Task: estimate the r2SCAN+U result for TlCo3O6 in C2/m.
Answer: formation energy -1.09 eV/atom